compound; symmetry; case; method; remark; result; lab value
CoTa(10-10) surface; P63/mmc; 4.3 Å thick film; GGA-PBEsol; -; work function φ 4.4 eV; -
galena (PbS); -; (1 1 0)-oriented surface, 10.4 Å thick film; GGA-PBEsol; -; calculated VBM–CBM gap 0.0 eV; bulk PbS (Fm-3m): band gap = 0.41 eV (direct)
ZnAl3; C2/m; (010) surface, 5.6 Å film; GGA-PBEsol; -; work function φ 4.3 eV; -
PdSeI2; P-1; -; HSE; -; calculated E_g (direct) 0.985 eV; -
InHg2AgS4(0 1 0) surface; Cm; 4.1 Å thick film; HSEsol; doubtful: it includes the strain energy of another functional's geometry; surface energy 0.2 J m-2; -
Cu2Ag2TeO6(0 1 0) surface; C2/m; 4.4 Å thick film; r²SCAN; not the ground state; ionisation energy 5.5 eV; -
Al4Rh5Zr; -; (101)-oriented slab, about 9 Å thick, orientation given in the ordered crystal's axes, with magnesium in place of the outermost aluminum; r²SCAN; -; work function φ 3.7 eV; -
MgZn5Se6; P-62m; -; LDA; doubtful: it includes the strain energy of another functional's geometry; formation energy from the elements -0.6 eV/atom; -